First-principles data

When monoclinic C6H10Cl6N4Sn in P21/c is calculated with r2SCAN + spin-orbit coupling, the spin-orbit-induced spin splitting in the valence band is 0.00 meV, the spin-splitting coefficient α_VB is 0.00 eV Å, the spin-splitting energy ΔE (CB) is 0.00 meV and the spin-splitting parameter α of the conduction band is 0.00 eV Å.
We ran r2SCAN+rVV10 on trigonal CsBaTa6Cl18 in P-31c and found that its Ta–Cl nearest-neighbor distance is 2.44 Å, its Ba–Cl nearest-neighbor distance is 3.07 Å and its Cs–Cl nearest-neighbor distance is 3.53 Å.
We ran r2SCAN+U on monoclinic YAc2MoO6 in P21/c and found that its volume per atom is 15 Å^3/atom.
When tetragonal CaCu4Al8 in I4/mmm is calculated with r²SCAN, the L* value is 85, the color coordinate a* is 0.00, the CIE b* is -4 and the colour coordinate C* (CIELAB) is 4.
We ran HSE06 on rhombohedral MnAuS2 in R-3m and found that its calculated E_gap is 0.0 eV.
When orthorhombic Ni5CuZn6 in Cmmm is calculated with r²SCAN, the Bader volume averaged over Ni sites is 12.2 Å³, the Bader volume averaged over Cu sites is 11.9 Å³ and the Bader volume averaged over Zn sites is 11.3 Å³.
When WTe2 in R3m is calculated with r2SCAN+rVV10 shifted to the HSE06 gap, the RI (long-wavelength limit) is 3.75, the electronic contribution to the dielectric constant is 14.1, the n at 589 nm is 4.41, the long-wavelength Δn is 0.773, the Δn at 589 nm is 1.025 and the energy at which direct absorption first reaches 1 per micrometre is 1.46 eV.
When orthorhombic Cr2NiIr in Pmm2 is calculated with r2SCAN + spin-orbit coupling, the MAE per unit volume is 9.31 MJ/m³ and the magnetic anisotropy energy (MAE) is 1.5 meV per magnetic atom.
When BiSe2 in C2/m is calculated with HSE06, the calculated min. direct gap is 1.09 eV, the calculated E_g^SOC is 0.62 eV and the calculated lowest direct bandgap including spin-orbit interaction is 0.68 eV.
We ran r²SCAN on monoclinic CaAg2RuF8 in P2/m and found that its average on-site plus induced spin moment μ_s per Ru is 2 μ_B.
We ran r2SCAN+rVV10 on monoclinic FeTaSe4 in P2/m and found that its electronic DOS at the Fermi energy is 0.23 per eV per atom.
We ran r²SCAN on orthorhombic V3Mn5 in Cmmm and found that its volume scaling exponent of the magnetic moment is 1.11 and its modulus of hydrostatic compression is 89.9 GPa.
We ran r²SCAN on BaZr(PO4)2 in P-3 and found that its energy above hull (E_hull) is 0.0 meV/atom, its atomization energy per atom is 6.18 eV/atom and its calculated density is 3.96 g/cm^3.
We ran r²SCAN on hexagonal Co6RhIr in P-6m2 (remark: metallic, and in good metals electrons carry most of the heat) and found that its Pugh's ductility index (B/G) is 2.80, its longitudinal sound velocity is 5.56 km s⁻¹, its transverse wave speed c_T is 2.74 km s⁻¹, its Debye sound velocity v_D is 3.07 km s⁻¹, its Debye temperature T_D is 403 K and its theoretical minimum κ_L is 1.2 W/(m·K).
We ran r2SCAN+U on cubic Eu2GdUO6 in Fm-3m and found that its E_form is -3.3 eV/atom.
When tetragonal Sr2Pd4CuP3 in P-4m2 is calculated with r²SCAN, the spectral width of the hyperbolic regime is 0.00 eV and the average interband ε₂ between 800 and 2500 nm is 20.
We ran r²SCAN on KCmS4 in P4/nbm and found that its electron effective mass in the ab plane is 0.55 m0 and its effective mass of electrons along the crystallographic c axis is 7.6 m0.
When monoclinic SeOCl2 in P21/c is calculated with r2SCAN+rVV10 shifted to the HSE06 gap, the RI (long-wavelength limit) is 1.96, the electronic contribution to the dielectric constant is 3.86, the n at 589 nm is 2.03, the long-wavelength Δn is 0.263, the Δn at 589 nm is 0.297 and the Abbe no. is 19.
We ran r²SCAN on Sr5Pd2Au2 in Cmce and found that its volume per atom is 30 Å^3/atom.
When tetragonal Ti8Pt3Ag in P4/mmm is calculated with r²SCAN, the interband part of Im ε(ω) at a photon energy of 3 eV is 12 and the interband part of Im ε(ω) at a photon energy of 5 eV is 11.
We ran r²SCAN on SrB5O7F3 in Cmc21 and found that its volume per atom is 11 Å^3/atom.
We ran r²SCAN on tetragonal BiAlRuO6 in P42nm and found that its maximum spin moment within an atomic sphere is 1.15 μ_B and its energy of the lowest competing magnetic order relative to the lowest altermagnetic order is -18 meV per magnetic atom.
We ran r²SCAN on orthorhombic CeFe2Al10 in Cmcm and found that its net magnetization is 0.0 μB per atom.
Experimentally, AgI (P63mc) has a bulk modulus of 24 GPa (β). We ran r2SCAN+rVV10 on wurtzite silver(I) iodide and found that its bulk elastic modulus is 32 GPa.